- Ba2WO5 in Pnma, orthorhombic, +2.4% uniaxial strain parallel to [100]: r²SCAN longest distance from W to its first shell of neighbours 2.104 Å, mean transverse strain -0.539 %
- ordered TiW0.5Mo0.5SSe3 in Pmm2, orthorhombic, +2% (010) biaxial strain: r2SCAN+D3(BJ) longest distance from W to its first shell of neighbours 2.546 Å, strain normal to the (010) plane -1.359 %
- ordered Mo0.5W0.5Se1.75S0.25 in Cm, monoclinic, -1.5% uniaxial strain parallel to [001]: r2SCAN+D3(BJ) longest distance from W to its first shell of neighbours 2.526 Å, mean transverse strain 0.292 %
- MnP-type tungsten phosphide: r²SCAN longest distance from W to its first shell of neighbours 2.555 Å
- nickel tungstate (NiWO4) in P2/c, monoclinic, +2% (001) biaxial strain: HSE06 (remark: not the ground state) longest distance from W to its first shell of neighbours 2.139 Å, strain normal to the (001) plane -1.389 %
- ordered Ti2Mo0.5W0.5Al3 in C2/m, monoclinic, +0.8% uniaxial strain parallel to [010]: r²SCAN longest distance from W to its first shell of neighbours 2.935 Å, mean transverse strain -0.263 %
- ordered W0.75Mo0.25Ta2 in Immm, orthorhombic, at a pressure of 8 GPa: r²SCAN longest distance from W to its first shell of neighbours 2.809 Å, change in volume -3.131 %
- WAlO4 in C2/m, monoclinic, +1% (010) biaxial strain: HSE06 longest distance from W to its first shell of neighbours 2.019 Å, strain normal to the (010) plane -0.563 %
- γ-tungsten trioxide, -1% uniaxial strain parallel to [100]: r²SCAN longest distance from W to its first shell of neighbours 2.150 Å, mean transverse strain 1.742 %
- B19 WIr in Pmma: r²SCAN longest distance from W to its first shell of neighbours 2.801 Å
- Ta3WCo2 in Fmm2, orthorhombic, -1.5% (001) biaxial strain: r²SCAN longest distance from W to its first shell of neighbours 3.241 Å, strain normal to the (001) plane 1.643 %
- WCo in Pmma, orthorhombic, +0.75% (001) biaxial strain: r²SCAN longest distance from W to its first shell of neighbours 2.738 Å, strain normal to the (001) plane -0.561 %